{"formula": "orthorhombic Pca2₁ Hf0.5Zr0.5O2", "case": "film constrained in plane to the (111) net of the polar phase, biaxially strained by -2%, own lowest-energy orientation, alloy modeled by one Hf16Zr16O64 SQS", "xc": "HSE06 on r2SCAN+rVV10 geometries", "remark": "not checked against measurements", "calculated band gap E_g [eV]": 5.73}
{"formula": "lutetium and tantalum co-doped tetragonal-phase Hf0.5Zr0.5O2 (P42/nmc), at 3.12% and 3.12% of cation sites, respectively", "case": "no applied stress, one SQS realization with cell contents Hf15Zr15LuTaO64", "xc": "DFT-HSE06", "remark": "not checked against measurements", "calculated band gap E_g (counting any defect levels) [eV]": 5.64}
{"formula": "Pca2_1 ZrO2:(Y,Ce) with 6.25% Y and 3.12% Ce on the cation sublattice and 1.56% charge-compensating V_O on the O sublattice", "case": "no applied stress, one quasirandom Zr29Y2CeO63 supercell, lowest-energy route found for polarity inversion of 32 f.u., path unconstrained", "xc": "HSE06 on r2SCAN+rVV10 geometries", "calculated band gap E_g (at the transition state) [eV]": 3.66}
{"formula": "polar orthorhombic (Pca21) Hf0.5Zr0.5O2 with Y on 6.25% of the cation sites and compensating vacancies on 1.56% of the O sites", "case": "(001) film at -1% biaxial strain, one quasi-random Hf15Zr15Y2O63 cell, lowest unconstrained path found for polarization reversal in 32 formula units", "xc": "HSE06 on r2SCAN+rVV10 geometries", "calculated band gap E_g (at the transition state) [eV]": 5.19}